crystal, system, theory, remark, thermochemical threshold energy at 0 K [eV]
the gas-phase dissociative electron attachment e⁻ + PtI → Pt + I⁻, -, r2SCAN-D4//ωB97X-D3(BJ), "not checked against measurements; includes a large, rough spin-orbit shift; a ground state's spin is unsure", -0.40
polar dissociation of an isolated ReCl3 molecule to ReCl2⁺ and Cl⁻ by electron impact, -, B2GP-PLYP-D3(BJ)//ωB97X-D3(BJ), not checked against measurements, 8.63
the gas-phase dissociative electron attachment e⁻ + BCl3(thf) → BCl2(thf) + Cl⁻, thf: tetrahydrofuran, PBE0-D3(BJ)//ωB97X-D3(BJ), not checked against measurements, 1.37
gas-phase DEA reaction SOI2 + e⁻ → SI2⁻ + O, -, PBE0-D3(BJ)//ωB97X-D3(BJ), not checked against measurements, 1.65
gas-phase dissociative electron attachment e⁻ + ZnH(OiPr) → Zn(OiPr) + H⁻, -, PBE0-D3(BJ)//ωB97X-D3(BJ), not checked against measurements, 2.70
gas-phase dissociative ionization e⁻ + SiH2(SMe) → SiH(SMe) + H⁺ + 2 e⁻, -, ωB97M-V//ωB97X-D3(BJ), not checked against measurements, 15.57
the gas-phase dissociative electron attachment e⁻ + ZrEtCl3 → ZrCl3⁻ + C2H5, -, CCSD(T)//ωB97X-D3(BJ), not checked against measurements; a ground state's spin is unsure, 1.39
gas-phase dissociative electron attachment e⁻ + ZrCl3(OPh) → ZrCl3 + OPh⁻, -, PBE0-D3(BJ)//ωB97X-D3(BJ), not checked against measurements, 1.96